Simulation summary

At the DFT-HSE06 level, Au2Ag6Bi in Immm (+2.25% shear strain between [100] and [001]) shows an energy relative to the unstrained structure of 1.190 meV/atom and a shear stress of 0.872 GPa. According to DFT-r2SCAN, Ta3Cu5 in P4/mmm, tetragonal (+1.6% equibiaxial strain in (001)) (remark: doubtful) has an energy relative to the unstrained structure of 4.162 meV/atom. At the DFT-r2SCAN level, Pb4SnSe2Te3 in R-3m, rhombohedral (+0.75% equibiaxial strain in (0001)) shows an energy relative to the unstrained structure of 0.736 meV/atom and an avg. in-plane stress (+ = tension) of 0.497 GPa. According to PET-OMat-S (machine-learned potential), V3Ta5 in P4/mmm, tetragonal (under biaxial strain of +2% in the (001) plane, other dimensions fixed) has an energy relative to the unstrained structure of 14.77 meV/atom and an avg. in-plane stress (+ = tension) of 6.916 GPa. According to PET-MAD-S 1.6 (machine-learned potential), Cr2GaC MAX phase in P63/mmc, hexagonal (-1% equibiaxial strain in (0001)) has an energy relative to the unstrained structure of 2.753 meV/atom and an avg. in-plane stress (+ = tension) of -4.022 GPa. According to MACE-MPA-0 (machine-learned potential), Pb5S2SeTe2 in I4mm (+2% biaxial strain in the (110) plane) has an energy relative to the unstrained structure of 5.351 meV/atom and an avg. in-plane stress (+ = tension) of 1.279 GPa. At the PET-MAD-S 1.6+D3(BJ) (machine-learned potential) level, ZnGaF5 in Immm, orthorhombic (-1.5% uniaxial deformation along [100]) shows an energy relative to the unstrained structure of 2.012 meV/atom and a uniaxial stress σ (positive in tension) of -3.539 GPa. At the vdW-DF-C09 level, MoO3-II in P21/m, monoclinic (+1.5% [100]/[010] shear strain) shows an energy relative to the unstrained structure of 0.596 meV/atom and a shear stress of 1.049 GPa. According to GFN1-xTB (tight binding), IrRu7 in Fm-3m, cubic (+2.25% [110]/[001] shear strain) has an energy relative to the unstrained structure of 4.150 meV/atom and a shear stress of 4.287 GPa. According to r²SCAN+D3(BJ)-ATM, Chevrel-phase Mo3Te4 (+1% uniaxial deformation along [0001]) has an energy relative to the unstrained structure of 0.289 meV/atom and a uniaxial stress σ (positive in tension) of 0.316 GPa. According to SevenNet-0+D3(BJ) (machine-learned potential), MgHgGe2P4 in I-4, tetragonal (uniaxial strain ∥ [001]: +2.4%, transverse dimensions constant) has an energy relative to the unstrained structure of 2.888 meV/atom and a uniaxial stress σ (positive in tension) of 1.736 GPa. At the MACE-MPA-0+D3(BJ) (machine-learned potential) level, SiP2O6F2 in P-3, trigonal (+0.75% equibiaxial strain in (0001)) shows an energy relative to the unstrained structure of 0.534 meV/atom and an avg. in-plane stress (+ = tension) of 0.913 GPa. According to DFT-r2SCAN, B19 VPt (+2.4% uniaxial deformation along [100]) (remark: doubtful) has an energy relative to the unstrained structure of 8.910 meV/atom. At the rev-vdW-DF2 level, Pb2SnS3 in Amm2, orthorhombic (-0.5% uniaxial deformation along [001]) shows an energy relative to the unstrained structure of 0.134 meV/atom and a uniaxial stress σ (positive in tension) of -0.273 GPa. According to SevenNet-l3i5 (machine-learned potential), D019 Ti3In (-1% uniaxial deformation along [1-100]) has an energy relative to the unstrained structure of 0.232 meV/atom and a uniaxial stress σ (positive in tension) of -0.424 GPa. According to SevenNet-l3i5 (machine-learned potential), IrPtNi3Al5 in P4mm (+1.2% biaxial strain in the (001) plane) has an energy relative to the unstrained structure of 0.810 meV/atom and an avg. in-plane stress (+ = tension) of 0.807 GPa. At the MACE-MPA-0 (machine-learned potential) level, Ti2Cr2CN3 in Cmm2, orthorhombic (+1.5% uniaxial deformation along [001]) shows an energy relative to the unstrained structure of 1.686 meV/atom and a uniaxial stress σ (positive in tension) of 3.816 GPa. According to DFT-PBEsol, AgZn5 in Cmmm, orthorhombic (under biaxial strain of +2.4% in the (001) plane, other dimensions fixed) (remark: doubtful) has an energy relative to the unstrained structure of 8.613 meV/atom. At the DFT-r2SCAN level, RuCo2CuAl4 in I4/mmm, tetragonal (under biaxial strain of +1.5% in the (001) plane, other dimensions fixed) (remark: doubtful) shows an energy relative to the unstrained structure of 6.979 meV/atom. According to EAM (force field), Pd2Pt7AuAg in Cm, monoclinic (+1% equibiaxial strain in (010)) has an energy relative to the unstrained structure of 1.788 meV/atom and an avg. in-plane stress (+ = tension) of 1.847 GPa. According to MEAM (force field), CrMn2Co in Fm-3m, cubic (under biaxial strain of +2.4% in the (110) plane, other dimensions fixed) has an energy relative to the unstrained structure of 14.98 meV/atom and an avg. in-plane stress (+ = tension) of 7.941 GPa. At the DFT-r2SCAN level, SrLa2SnO6 in R3, rhombohedral (-1% equibiaxial strain in (0001)) shows an energy relative to the unstrained structure of 2.427 meV/atom and an avg. in-plane stress (+ = tension) of -2.370 GPa. According to SevenNet-0 (machine-learned potential), Nb4Mo8IrRh3 in Cm (-3% biaxial strain in the (001) plane) has an energy relative to the unstrained structure of 40.09 meV/atom and an avg. in-plane stress (+ = tension) of -13.95 GPa. According to DFT-r2SCAN, Li2HgGeS2Se2 in Fmm2, orthorhombic (under biaxial strain of +2% in the (001) plane, other dimensions fixed) has an energy relative to the unstrained structure of 5.292 meV/atom and an avg. in-plane stress (+ = tension) of 1.769 GPa. According to DFT-r2SCAN, In5Ga2AlN8 in P3m1, trigonal (+3.38% [1-100]/[11-20] shear strain) has an energy relative to the unstrained structure of 3.452 meV/atom and a shear stress of 2.347 GPa. At the SOGGA level, ZnCdHg3S2Te3 in Pm, monoclinic (-0.5% equibiaxial strain in (001)) shows an energy relative to the unstrained structure of 0.424 meV/atom and an avg. in-plane stress (+ = tension) of -0.414 GPa. At the EAM (force field) level, TiMoCo6 in P-6m2, hexagonal (under biaxial strain of -3% in the (0001) plane, other dimensions fixed) shows an energy relative to the unstrained structure of 27.99 meV/atom and an avg. in-plane stress (+ = tension) of -13.19 GPa. At the N12 level, ordered SnS0.2Te0.8 in Imm2, orthorhombic (under biaxial strain of +3% in the (100) plane, other dimensions fixed) shows an energy relative to the unstrained structure of 10.64 meV/atom and an avg. in-plane stress (+ = tension) of 1.646 GPa. At the DFT-PBEsol level, KLiZnO2 in C2/m (+3.6% uniaxial strain along [001]) shows an energy relative to the unstrained structure of 4.397 meV/atom and a uniaxial stress σ (positive in tension) of 3.601 GPa. At the PET-OMat-S (machine-learned potential) level, SnSi7C2Ge6 in R3m, rhombohedral (under biaxial strain of +1.6% in the (0001) plane, other dimensions fixed) shows an energy relative to the unstrained structure of 5.884 meV/atom and an avg. in-plane stress (+ = tension) of 2.912 GPa. At the PET-OMat-S (machine-learned potential) level, CaMgGe in P-62m, hexagonal (uniaxial strain ∥ [0001]: +2.4%, transverse dimensions constant) shows an energy relative to the unstrained structure of 3.480 meV/atom and a uniaxial stress σ (positive in tension) of 1.938 GPa. At the DFT-HSE06 level, ordered CoGa0.8Al0.2 in P4/mmm, tetragonal (-0.75% uniaxial deformation along [110]) shows an energy relative to the unstrained structure of 0.591 meV/atom and a uniaxial stress σ (positive in tension) of -2.222 GPa.